DFT results

When Y$_2$ScCu$_3$O$_6$ (C2/m) is calculated with HSE06, the theoretical energy gap is 3.78 eV.
When In2GeI4 (C2/m) (on the lattice of In2SnI4) is calculated with HSE06, the theoretical energy gap is 1.95 eV.
We ran PBEsol on Y$_2$TiRh$_3$ (P4/mmm) (on the lattice of Sc2TiRh3) and found that its theoretical energy gap is 0.00 eV.
We ran SCAN on Hf$_4$S$_5$Te$_3$ (Pm) and found that its theoretical energy gap is 0.00 eV.
When WSiO$_4$ (I4$_1$md) is calculated with r²SCAN+rVV10, the theoretical energy gap is 0.78 eV.
When Zr3Te2 (I4/mmm) is calculated with LDA, the theoretical energy gap is 0.00 eV.
When TiGe (P-6m2) (on the lattice of SnGe) is calculated with r²SCAN+rVV10, the theoretical energy gap is 0.00 eV.
When MnIr2 (Cmmm) (+1.2% uniaxial strain along [010]) is calculated with r2SCAN, the theoretical energy gap is 0.00 eV.
When SrLaPd6Au4 (Immm) is calculated with AM05, the theoretical energy gap is 0.00 eV.
When Ba$_2$SrRe$_2$O$_8$ (R-3m) is calculated with optB88-vdW (remark: not the ground state), the theoretical energy gap is 0.27 eV.
When BaPb$_2$F$_6$ (Immm) (at 5 GPa) is calculated with r²SCAN0, the theoretical energy gap is 6.69 eV.
When B$_2$NP (P-4m2) (at 4 GPa) is calculated with TPSSh, the theoretical energy gap is 1.07 eV.